DFT results

Crystal; Space group; Method; Electron effective mass m* [m0]
RbLiTe; P-6m2; r²SCAN; 0.29